DFT results

Q: What does PET-OMAD-S (machine-learned potential) give for an ordered NaBr0.5Cl0.5(110) slab (space group P4/mmm) (t_film = 5.8 Å)?
A: The surface energy σ is 0.14 J m⁻².

Task: estimate the DFT-PBEsol result for a CuZnO2(11-20) slab (space group P3m1) (t_film = 9.6 Å).
Answer: surface energy σ 0.91 J m⁻²

Q: What does DFT-PBEsol give for a (001) slab of Cd (cadmium metal) (space group I4/mmm) (t_film = 7.2 Å)?
A: The surface energy σ is 0.92 J m⁻².
Experimentally, Cd (phase not stated) has a mean surface energy of 0.675 J/m² (563 to 573 K).

Task: estimate the DFT-PBE result for the (10-10) surface of PtAu (space group R-3m) (4.9 Å film) (remark: doubtful: it includes the strain energy of another functional's geometry).
Answer: surface energy σ 1.17 J m⁻²

Q: What does DFT-r2SCAN give for an ordered InP0.5As0.5(110) slab (space group I-42d) (t_film = 4.3 Å)?
A: The surface energy σ is 0.52 J m⁻².

Q: What does DFT-PBE give for a CeLaAl2Si2(010) slab (space group Imm2) (t_film = 8.5 Å)?
A: The surface energy σ is 1.21 J m⁻².

Q: What does DFT-PBEsol give for a NaCl-type scandium monosulfide(110) slab (t_film = 3.6 Å)?
A: The surface energy σ is 1.15 J m⁻².

Q: What does DFT-r2SCAN give for an AgCuAl2(11-20) slab (space group R3m) (t_film = 7.2 Å) (remark: doubtful: it includes the strain energy of another functional's geometry)?
A: The surface energy σ is 1.12 J m⁻².

Q: What does PBE+D3(BJ) give for the (10-10) surface of delafossite CuInO2 (space group R-3m) (3.9 Å film) (remark: doubtful: it includes the strain energy of another functional's geometry)?
A: The surface energy σ is 1.41 J m⁻².

Q: What does DFT-PBEsol give for a MoPAs(110) slab (space group Cmc2_1) (t_film = 12.4 Å) (remark: doubtful: it includes the strain energy of another functional's geometry)?
A: The surface energy σ is 1.94 J m⁻².

Q: What does DFT-PBEsol give for a (10-10) slab of InN (indium(III) nitride) (t_film = 9.2 Å)?
A: The surface energy σ is 1.35 J m⁻².

Q: What does DFT-PBE give for an ordered Hf0.5Zr0.5O2(010) slab (space group Cmmm) (t_film = 10.4 Å)?
A: The surface energy σ is 1.07 J m⁻².